Simulation summary

Si₀.₅Ge₀.₅ grown pseudomorphically on Si(001), Ge atom (bonded to 2 Si at 2.38 to 2.39 Å and 2 Ge at 2.42 to 2.44 Å; 3.8 Å from the defect's centre; 2.1 Å into the Si0.5Ge0.5 from the interface) at a Ge vacancy (charge 0; 4.9 Å into the Si0.5Ge0.5 from the interface) in a stack; PBEsol ΔSCF on HSE06 geometries (remark: atoms' shifts narrowly missed their lab check; one small model of the interface); E_B(Ge 2p, with defect) − E_B(Ge 2p, same atom without defect) -0.10 eV; initial-state component of the Ge 2p CLS vs. the same atom in the defect-free cell -0.04 eV; final-state contribution to the Ge 2p core-level shift relative to the same atom without the defect -0.06 eV